Calculated properties

| Compound | System | Method | Remark | Result |
|---|---|---|---|---|
| α-cristobalite SiO2(101) with 4.9 single silanols per nm² | etch step (*O)SiF(CH3)2 + H2O(g) → *OH + SiF(CH3)2(OH)(g) (H2O breaking the last Si-O back bond), 1.63 nm² cell | transition-state theory on HSE06-D3(BJ)//r²SCAN+rVV10 | r2SCAN+rVV10 missed its lab check on barriers | log10 of the rate of crossing the barrier in s⁻¹ (from the gas at 1 Torr, per free site, 25 °C) -14.8; log10 of the rate of crossing the barrier in s⁻¹ (from the gas at 1 Torr, per free site, 250 °C) -7.7; log10 of the rate of crossing the barrier in s⁻¹ (from the gas at 1 Torr, per free site, 600 °C) -3.9; log10 of the rate constant of crossing the barrier in s⁻¹ (from the adsorbed state, 25 °C) -14.2; log10 of the rate constant of crossing the barrier in s⁻¹ (from the adsorbed state, 250 °C) -2.9; log10 of the rate constant of crossing the barrier in s⁻¹ (from the adsorbed state, 600 °C) 3.0 |
| clean Si(001)-2×1 | reaction SiHCl3(g) → SiCl3* + H* (dissociative adsorption) at facing atoms of two dimer rows (bare Si and bare Si), 2.36 nm² cell | transition-state theory on RPBE//r²SCAN+rVV10 | r2SCAN+rVV10 missed its lab check on barriers; a bare dimer is flat rather than buckled in some state; a spin crossing wasn't calculated | log10 of the rate of crossing the barrier in s⁻¹ (from the gas at 1 Torr, per free site, 400 °C) -8.4; log10 of the rate of crossing the barrier in s⁻¹ (from the gas at 1 Torr, per free site, 600 °C) -5.9; log10 of the rate of crossing the barrier in s⁻¹ (from the gas at 1 Torr, per free site, 800 °C) -4.4; log10 of the rate of crossing the barrier in s⁻¹ (from the gas at 1 Torr, per free site, 1000 °C) -3.2 |